First-principles data

## PtTiO4 (space group I4_1md, tetragonal), temperature: 300
Boltzmann equation in r2SCAN+U results
mean lattice thermal conductivity in r2SCAN+U at 300 K: 18.2 W/(m K)
lattice thermal conductivity in its worst direction at 300 K by the Boltzmann equation in r2SCAN+U: 16.77 W/(m K)
ratio of the best direction's lattice thermal conductivity to the worst's at 300 K by the Boltzmann equation in r2SCAN+U: 1.26
mean width of the phonons, as a share of their frequency, at 300 K by the Boltzmann equation in r2SCAN+U: 1.27 %
share of the lattice thermal conductivity that is tunnelling between modes at 300 K by the Boltzmann equation in r2SCAN+U: 2.61 %